Computed values

[r²SCAN+rVV10] LiHg2I (space group Cmcm, #63): average Li Bader charge = 0.91 e, average Hg Bader charge = -0.01 e, average I Bader charge = -0.89 e
[r²SCAN+rVV10] In2(C2O4)3·6H2O (space group P21/c): average In Bader charge = 2.08 e, average H Bader charge = 0.65 e, average C Bader charge = 1.76 e, average O Bader charge = -1.25 e
[r2SCAN] Zr2Cu2Au (space group P4/mbm): average Zr Bader charge = 1.64 e, average Cu Bader charge = -0.98 e, average Au Bader charge = -1.32 e
[r2SCAN] ScPd2Au8 (space group C2/m, #12): average Sc Bader charge = 1.75 e, average Pd Bader charge = 0.05 e, average Au Bader charge = -0.23 e
[r2SCAN] Fe3AuAl4 (space group P4/mmm): average Fe Bader charge = -1.56 e, average Au Bader charge = -2.27 e, average Al Bader charge = 1.74 e
[r2SCAN] V2FeIr9 (space group P4/mmm): average V Bader charge = 1.41 e, average Fe Bader charge = 0.92 e, average Ir Bader charge = -0.42 e
[r2SCAN] Sc4SiTe3 (space group P2/c, #13): average Sc Bader charge = 1.56 e, average Si Bader charge = -2.14 e, average Te Bader charge = -1.37 e
[r2SCAN] Ba8Au2S (space group C2/m, #12): average Ba Bader charge = 0.61 e, average Au Bader charge = -1.65 e, average S Bader charge = -1.59 e